formula	system	theory	remark	result
Si(100)-(2×1):Br with one Br per dimer Si atom	one impact of a neutral 50 eV Ar atom, normal incidence, aimed 0.1 Å from the highest Si atom, on a line passing 0.77 Å from an Br 2.1 Å above the top and 0.10 Å from an Si at the top, slab at 0 K, depths below the host's highest atom, negative above it	r²SCAN molecular dynamics	one trajectory, not a mean	projectile depth d(t = 0.8 fs) -5.87 Å; projectile depth d(t = 5 fs) -5.22 Å; projectile depth d(t = 9.2 fs) -4.57 Å; projectile depth d(t = 13.5 fs) -3.92 Å; projectile depth d(t = 18.2 fs) -3.29 Å; projectile depth d(t = 20.7 fs) -3.06 Å
monoclinic HfO2(-111) after fluorination to a coverage of 18.3 F/nm²	one impact of a neutral 25 eV Br atom, perpendicular impact on a slab at 0 K, lateral offsets of 1.14 Å from F lying 1.0 Å above the uppermost host atom and 1.30 Å from Hf lying 0.5 Å below it, depth positive below that atom	r²SCAN molecular dynamics	one trajectory, not a mean	projectile depth d(t = 52.5 fs) -0.75 Å; projectile depth d(t = 60.7 fs) -0.53 Å; projectile depth d(t = 120.3 fs) -0.76 Å; projectile depth d(t = 182.3 fs) -1.99 Å; projectile depth d(t = 215.3 fs) -2.61 Å; projectile depth d(t = 281.3 fs) -3.89 Å